compound & system & theory & remark & result \\
\hline
bare Mo(110) & ordered monolayer of the alcohol C12H26O (R-OH → RO* + ½ H2, R = dodecyl), 3.58 molecules per nm², 1 per cell & rev-vdW-DF2 & this kind of calculation missed its lab check; such tilts were far too large & polar angle of the tail axis measured from the substrate normal 51 ° \\
gaseous RuCl2(CO)2 & name: dicarbonyldichlororuthenium & ωB97M-V without VV10//ωB97X-D3(BJ) & - & molecular dipole moment 1.05 D \\
gaseous Ru(CO)4 & 10 Pa in 100 Pa of N2 & ωB97M(2)//PBE0-D3(BJ) & not checked against measurements; far from the other functionals & log10 of the equilibrium monomer fraction at 100 °C, per formula unit -12.2; log10 of the equilibrium monomer fraction at 200 °C, per formula unit -7.5; log10 of the equilibrium monomer fraction at 300 °C, per formula unit -4.5; log10 of the equilibrium monomer fraction at 400 °C, per formula unit -2.4 \\
H adatom on the Si-terminated NiSi₂(111) surface & 2.0 H atoms/nm², most stable site & r²SCAN+rVV10 on rescaled rev-vdW-DF2 geometries & the same calculation in rev-vdW-DF2 missed its lab check on pure metals & reaction energy for 1/2 H₂(g) → H(ads) (negative means exothermic) -0.43 eV \\
subsurface interstitial H under the Si-terminated C54-TiSi2(111) surface & axes a < b < c, the most weakly bound atom of an adsorbed layer of 10.3 H atoms/nm² (7 per cell), with the others left on the surface, most stable site up to 2.15 Å deep & rev-vdW-DF2 & the clean surface is partly reconstructed; the layer reconstructs the surface, and other reconstructions may be lower & z(H) − z(top atoms of clean surface) -3.33 Å; nearest-neighbor H–Si distance 1.79 Å; nearest-neighbor H–Ti distance 1.81 Å; nearest-neighbor H–H distance between this atom and the rest of the layer 4.03 Å; Bader net atomic charge Q(H) -0.61 e \\
HfO₂/nitrided SiO₂ bilayer on a (001)-oriented silicon substrate & N atom (bonded to 1 Si at 1.70 Å and 2 Hf at 2.04 to 2.05 Å; 0.2 Å into the amorphous SiO2 from the SiO2/HfO2 interface nearest the channel's lower face) in a stack & HSE & one small model of the interface & IAO partial charge on N in the ground state -1.01 e \\
the gas-phase ion-pair formation e⁻ + SiMe2(SMe) → SiMe2⁺ + SMe⁻ + e⁻ & - & B2GP-PLYP-D3(BJ)//ωB97X-D3(BJ) & not checked against measurements & thermochemical reaction threshold ΔE(0 K) 8.65 eV \\
amorphous MoO₃ with 4.1 OH/nm² (model of the native oxide on Mo) & reaction [C6H6N]* + MoO2Cl2 → Cl* + [C6H6N]MoO2Cl at a full inhibitor layer of aniline (bound by aniline + OH* → C6H6N* + H2O; 2.7 per nm²), 1.46 nm² cell & rev-vdW-DF2//r²SCAN+rVV10 & not checked against measurements; an unconfirmed saddle; one patch of a glass that a learned potential made & ΔETS (vs. separated reactants) 0.47 eV; activation barrier relative to the adsorbed state 1.14 eV \\